Within r²SCAN on HSE06 geometries, Te on the O site (TeO) in monoclinic zirconia in P21/c, #14 (charge +1, spin 1/2, on the O site with 3 Zr at a mean 2.09 Å, about C1 symmetry, nucleus: O with 3 Zr at 2.11 to 2.37 Å and 1 Te at 2.40 Å, 2.4 Å from the atom with the most spin) (remark: this charge is never the stable one) is found to have a CQ(¹⁷O) of 1.93 MHz and a spin density integrated over the atom's Voronoi cell of 0.156 electrons.
Within r²SCAN on HSE06 geometries, a Ti–H defect pair (Ti_Hf–H_i) in HZO in Pc, #7 (polar orthorhombic phase, Hf and Zr in alternate (001) planes, charge -2, spin 1/2, about C1 symmetry, nucleus: O with 2 Zr at 2.10 to 2.22 Å, 1 Ti at 2.14 Å and 1 Hf at 2.25 Å, 2.14 Å from the atom with the most spin) is found to have a CQ(¹⁷O) of -1.67 MHz and a spin density integrated over the atom's Voronoi cell of 0.004 electrons.
Within r²SCAN on HSE06 geometries, Ir at an interstitial site (Ir_i) in alpha-alumina (charge +2, spin 1/2, about Ci symmetry, nucleus: O with 4 Al at 1.88 to 2.08 Å and 1 Ir at 2.22 Å, 2.22 Å from the atom with the most spin, mean of 2 alike) is found to have a CQ(¹⁷O) of 1.85 MHz and a spin density integrated over the atom's Voronoi cell of 0.158 electrons.
La on Hf's site next to Ta on Hf's site in HfO2 in Pca21 (charge -1, spin 1/2, about C1 symmetry, nucleus: O with 1 Ta at 1.94 Å, 1 Hf at 2.05 Å and 1 La at 2.41 Å, 1.94 Å from the atom with the most spin) was studied in r²SCAN on HSE06 geometries (remark: the electron may be partly the host's own), where its CQ(¹⁷O) equals -1.38 MHz and its spin density integrated over the atom's Voronoi cell equals 0.036 electrons.